Computed values

We ran r2SCAN on monoclinic MoNbSi4 (space group P2, no. 3) and found that its N(E_F) is 0.28 per eV per atom.

We ran r2SCAN on Ir2Zn5 (space group C2/c) and found that its N(E_F) is 0.20 per eV per atom.

When tetragonal CoNi (space group P4/nmm, no. 129) is calculated with r2SCAN, the N(E_F) is 0.83 per eV per atom.

We ran r²SCAN+U+rVV10 on trigonal AgBr9K3Mn2 (space group P-3m1, no. 164) and found that its N(E_F) is 0.13 per eV per atom.

When trigonal Na5O12Os3 (space group P31m, no. 157) is calculated with r2SCAN, the N(E_F) is 0.18 per eV per atom.

When Y2RuIrGa (space group Imm2) is calculated with r2SCAN, the N(E_F) is 0.52 per eV per atom.

When hexagonal Au7Mg12Sr2 (space group P-6, no. 174) is calculated with r2SCAN, the N(E_F) is 0.43 per eV per atom.

When Ni2IrCu2Zn2 (space group C2/m) is calculated with r2SCAN, the N(E_F) is 0.51 per eV per atom.